Computed values

With rev-vdW-DF2, we obtain for CuSiO3 (space group Pmma) (-1.6% biaxial strain in the (001) plane) (remark: not the ground state) a net spin moment of 0.20 μ_B/atom.